DFT results

Compound & Symmetry & System & Theory & Remark & Result \\
\hline
C$_2$RhY & Amm2 & +1% [010] uniaxial strain & DFT (r2SCAN) & - & atomic volume 13.4 Å^3/atom \\
Cs$_2$NbRbSe$_3$Te & Cm & - & DFT (PBEsol) & - & polycrystalline P-wave velocity 2.100 km s⁻¹; transverse elastic wave velocity in the polycrystal 1.026 km s⁻¹; θ$_D$ from the mean sound velocity 101.3 K \\
C$_3$Mg$_2$N$_6$Zn & C2/m & - & DFT (r2SCAN) & without LO-TO splitting & highest Γ-point phonon frequency 2120 1/cm \\
AlZn$_2$Zr & P4/mmm & - & DFT (PBEsol) & - & mean ρ$_0$ × λ over crystal directions 10.44 10⁻¹⁶ Ω m²; (ρλ)_ab 8.432 10⁻¹⁶ Ω m²; ρ × λ parallel to the c axis 19.90 10⁻¹⁶ Ω m²; Poisson's ratio ν$_H$ in the Hill approximation 0.325; polycrystalline P-wave velocity 4.945 km s⁻¹; transverse elastic wave velocity in the polycrystal 2.520 km s⁻¹ \\
Ba4Sr2Te3S3 & Cm & - & TM & doubtful & CBM effective mass 0.45 m₀ \\
CNH$_6$F & R3m & (0001)-plane biaxial strain: +1.5% & HSE06+D3 & doubtful: two programs disagree under rVV10 & cell parameter along the c axis 13.09 Å \\
Br$_5$In$_3$Na$_2$ & C2/m & - & DFT (r2SCAN) & - & ΔH$_f$ -1.23 eV per atom \\
In$_4$N$_4$SZn & R3m & - & DFT (r2SCAN) & - & crystal density 6.244 g/cm3; mean NN distance 2.139 Å; unit-cell edge length a 3.576 Å; cell parameter along the c axis 44.14 Å; mean bond length between the N site and its 4 nearest neighbours 2.159 Å \\